With MS1, we obtain for BaSrPdAg [Amm2, #38] (biaxially strained by -1% in the (001) plane) an electronic DOS in a window of about ±0.2 eV centered on the Fermi energy of 0.502 states/eV per atom, a mean Fermi velocity ⟨vF⟩ of 5.064 10⁵ m/s, a total energy per atom referenced to zero strain of 1.082 meV per atom and an average in-plane stress (tensile positive) of -0.518 GPa.